First-principles data

With r²SCAN, we obtain for Ar at the Σ13 symmetric tilt grain boundary of fcc Cu with boundary plane (320) and tilt axis [001] (area per solute atom of 0.69 nm²) (remark: this method missed its lab check) an E_seg at the most favorable segregation site, relative to a substitutional site in bulk Cu (negative if bound) of -1.61 eV.